Task: estimate the r²SCAN result for a Zn atom (bonded to 4 O; 2.87 Å from the defect) at interstitial H (charge -1; as H on metal; nearest metals Ga at 1.6 Å, In at 2.5 Å, In at 2.5 Å, Zn at 2.6 Å and Ga at 2.6 Å) in a-InGaZnO4 at a low density of 5.53 g/cm³ (remark: such values missed their lab check; a learned potential made the glass; usually not the lowest form at this charge; the sign means little, as η is near 1).
Answer: C_Q (e²qQ/h) of ⁶⁷Zn -22.6 MHz and quadrupole asymmetry parameter η 0.98